Computed values

formula & space group & system & method & remark & result \\
\hline
cubic AlOs & Pm-3m & vacancy-assisted Zr migration, starting from Zr on Os's site and a vacancy of Os, whose lowest pair has Zr moved to Al's site & PBEsol on r²SCAN geometries & not checked against measurements; an upper bound; activation energies built on it missed their lab check & 3D migration barrier 3.41 eV; highest transition-state energy among the impurity hops, referenced to the ground-state impurity–vacancy complex 1.67 eV \\
diffusion of the pair of substitutional Si and a vacancy on Ta sites in bulk WC-type TaN & - & - & DFT-r2SCAN & not checked against measurements; not relaxed in its magnetic state & barrier to migration 3.78 eV \\
diffusion of the interstitial N along the Σ5 (310)[001] symmetric tilt grain boundary in CsCl-type RhAl & - & - & DFT-r2SCAN & not checked against measurements & [001] migration barrier 0.51 eV; [1-30] migration barrier 2.45 eV; excess migration barrier over bulk for the easiest direction 0.28 eV; migration barrier in the easiest direction minus the bulk's, plus the segregation energy -2.47 eV \\
hexagonal titanium carbosilicide & P6_3/mmc & vacancy-assisted Ag migration, on Si's site, paired with a vacancy of Si & optB86b-vdW on r²SCAN geometries & not checked against measurements; activation energies built on it missed their lab check & in-plane migration barrier, (001) plane 0.68 eV; highest transition-state energy among the impurity hops, referenced to the ground-state impurity–vacancy complex 0.43 eV \\
hexagonal niobium(III) nitride & P-6m2 & vacancy-assisted Zn migration, on Nb's site, paired with a vacancy of Nb & optB86b-vdW on r²SCAN geometries & not checked against measurements; activation energies built on it missed their lab check & in-plane migration barrier, (001) plane 2.47 eV; upper limit on the migration energy for diffusion in all three dimensions 3.60 eV; highest transition-state energy among the impurity hops, referenced to the ground-state impurity–vacancy complex 0.83 eV \\
cubic cobalt disilicide & Fm-3m & Rh hopping between interstitial positions & optB86b-vdW on r²SCAN geometries & not checked against measurements & 3D migration barrier 2.47 eV; transition-state solution energy of Rh, highest saddle, vs. elemental bulk Rh 1.89 eV \\
rocksalt magnesium monoxide & - & Al hopping between interstitial positions, path: the lowest for long-range travel, charge +1 & DFT-PBEsol & not checked against measurements & activation barrier for hopping 1.47 eV; migration volume (positive if pressure raises the barrier) 3.1 Å3; strain derivative of the migration barrier for biaxial strain in the (001) plane (tensile positive), minimum over orientations -212 meV/%; rate of change of the diffusion barrier with equibiaxial tensile strain in the (001) plane, highest value over orientations 43 meV/%; minimum strain derivative of the migration barrier over orientations, uniaxial stress along [110] (tensile strain positive) -171 meV/%; maximum strain derivative of the migration barrier over orientations, uniaxial stress along [110] (tensile strain positive) 42 meV/% \\
hexagonal AlNTi2 & P6_3/mmc & vacancy-assisted Mg migration, on Al's site, paired with a vacancy of Al & optB86b-vdW on r²SCAN geometries & not checked against measurements; activation energies built on it missed their lab check & in-plane migration barrier, (001) plane 0.76 eV; highest transition-state energy among the impurity hops, referenced to the ground-state impurity–vacancy complex 0.71 eV \\